formula, symmetry, case, theory, remark, result
cubic Ta, Im-3m, "tensile loading in the [110] direction, uniaxial stress state", DFT (r2SCAN), past the first instability in r2SCAN, stored elastic energy at 25% elongation 465.6 meV per atom; stored elastic energy at 27.5% elongation 548.8 meV per atom; stored elastic energy at 30% elongation 634.7 meV per atom; stored elastic energy at 32.5% elongation 722.2 meV per atom; stored elastic energy at 35% elongation 810.3 meV per atom; stored elastic energy at 37.5% elongation 897.9 meV per atom
cubic Al, Fm-3m, "tensile loading in the [111] direction, uniaxial stress state", DFT (r2SCAN), -, stored elastic energy at 1% elongation 0.6 meV per atom; stored elastic energy at 2.5% elongation 3.6 meV per atom; stored elastic energy at 5% elongation 13.4 meV per atom; stored elastic energy at 7.5% elongation 28.4 meV per atom; stored elastic energy at 10% elongation 47.6 meV per atom; stored elastic energy at 12.5% elongation 70.2 meV per atom
cubic Si, Fd-3m, under hydrostatic tension, DFT (r2SCAN), -, elastic strain energy per atom at an average linear strain of 12% 539.5 meV per atom; elastic strain energy per atom at an average linear strain of 14% 688.6 meV per atom; elastic strain energy per atom at an average linear strain of 16% 843.9 meV per atom; elastic strain energy per atom at an average linear strain of 18% 1002.8 meV per atom
trigonal SiO2, P3121, "α-quartz phase, under uniaxial compressive stress along [2-1-10]", DFT (r2SCAN), -, strain energy at 0.8% compressive strain 0.2 meV per atom; strain energy at 2% compressive strain 1.3 meV per atom; strain energy at 4% compressive strain 5.1 meV per atom; strain energy at 6% compressive strain 11.7 meV per atom; strain energy at 8% compressive strain 21.4 meV per atom; strain energy at 10% compressive strain 34.1 meV per atom
rhombohedral Al2O3, R-3c, "corundum-type, under uniaxial compressive stress along [2-1-10]", DFT (r2SCAN), -, strain energy at 0.8% compressive strain 0.7 meV per atom; strain energy at 2% compressive strain 4.7 meV per atom; strain energy at 4% compressive strain 18.9 meV per atom; strain energy at 6% compressive strain 42.8 meV per atom; strain energy at 8% compressive strain 76.1 meV per atom; strain energy at 10% compressive strain 118.5 meV per atom
cubic Ge, Fd-3m, "uniaxial deformation normal to the (100) planes, Poisson effect suppressed", DFT (r2SCAN), -, stored elastic energy at 1.2% elongation 1.3 meV per atom; stored elastic energy at 3% elongation 7.9 meV per atom; stored elastic energy at 6% elongation 30.6 meV per atom; stored elastic energy at 9% elongation 66.3 meV per atom; stored elastic energy at 12% elongation 113.1 meV per atom; stored elastic energy at 15% elongation 169.5 meV per atom
cubic NiAl, Pm-3m, [111] compression with full transverse and shear relaxation, DFT (r2SCAN), -, strain energy at 0.8% compressive strain 0.7 meV per atom; strain energy at 2% compressive strain 5.0 meV per atom; strain energy at 4% compressive strain 21.5 meV per atom; strain energy at 6% compressive strain 52.1 meV per atom; strain energy at 8% compressive strain 99.6 meV per atom; strain energy at 10% compressive strain 167.2 meV per atom